DFT results

nickel(II) nitrate (space group Pa-3, No. 205), temperature: 300 by Boltzmann equation in r²SCAN+U → average phonon linewidth-to-frequency ratio at room temperature from the Boltzmann transport equation with r2SCAN+U 3.87 %, wave-like tunneling fraction of the lattice thermal conductivity at room temperature from the Boltzmann transport equation with r2SCAN+U 23.33 %
NaSrCl4 (space group I4_1/amd, No. 141) by DFT-r2SCAN → highest magnetic moment on any atom 0.24 Bohr magnetons, saturation magnetic polarisation Js 0.00 T, magnitude of the spin polarisation of the Fermi-level density of states 0.00 %, energy advantage of parallel spin alignment over the best alternative arrangement -3 meV per magnetic atom